First-principles data

compound  symmetry  case  functional  remark  enthalpy of formation [eV atom⁻¹]  lab value
Ga5AlSb6  No. 8  -  PBE+D3  -  -0.15  -
TiWSe5  No. 107  -  DFT (PBEsol)  -  -0.08  -
SnSi3O8  C2  -  DFT (PBE)  -  -2.43  -
WHfS3Te  No. 156  -  rev-vdW-DF2  -  -0.91  -
TaVN2  No. 25  -  DFT (PBEsol)  doubtful: it includes the strain energy of another functional's geometry  -1.31  -
TiTa3NbC5  R3m  -  SevenNet-l3i5 (machine-learned potential)  -  -0.68  -
Hf2GeSiO8  No. 82  -  DFT (PBEsol)  -  -3.00  -
Sr2HfPbO6  No. 225  -  MACE-MPA-0+D3(BJ) (machine-learned potential)  -  -2.74  -
ReWS3Se  P3m1  -  DFT-LDA  doubtful: it includes the strain energy of another functional's geometry  -0.72  -
CsSnClI2  Pmmm  -  PET-OMat-S (machine-learned potential)  -  -1.22  -
gamma-GaSe  R3m  -  PET-MAD-S 1.6+D3(BJ) (machine-learned potential)  -  -0.69  GaSe (phase not stated): formation enthalpy -0.824 eV/atom (298 K)
Sb2Te3  Pnma  -  DFT-LDA  doubtful: it includes the strain energy of another functional's geometry  -0.06  Sb2Te3 (rhombohedral, R-3m): formation enthalpy -56.5 kJ/mol (298 K)
NaAgTaNbO6  No. 146  -  DFT (PBEsol)  -  -2.31  -
HfSn2S3Se3  No. 156  -  LAK  doubtful: it includes the strain energy of another functional's geometry  -0.79  -
GeSnS2Se2  -  2D sheet  DFT (PBEsol)  -  -0.27  -
Pb2SSe  No. 129  -  r2SCAN meta-GGA  -  -0.67  -